rev-vdW-DF2//r²SCAN+rVV10 predicts that the etch step (*Si)(*SiH)2SiF + H2O(g) → (*Si)(*SiH)SiF(OH) + *SiH2 (H2O breaking the Si-Si chain bond) on H-terminated Si(110) (one H per surface Si atom) (1.25 nm² cell) (remark: r2SCAN+rVV10 missed its lab check on barriers) has an activation barrier relative to the adsorbed reactants of 1.80 eV, a transition-state energy relative to the separated reactants of 1.59 eV and an E_a (reverse) of 1.52 eV. ωB97M-V//r²SCAN+rVV10 with a CCSD(T) cluster correction gives the etch step (*O)SiF3 + H2O(g) → *OH + SiF3(OH)(g) (H2O breaking the last Si-O back bond; once the site has reacted with 2 HF) on α-cristobalite SiO2(101) with 4.9 single silanols per nm² (1.63 nm² cell) (remark: r2SCAN+rVV10 missed its lab check on barriers) an activation barrier relative to the adsorbed state of 1.51 eV, a transition-state energy relative to the separated reactants of 0.90 eV and an energy barrier of the back reaction from the adsorbed products of 1.12 eV.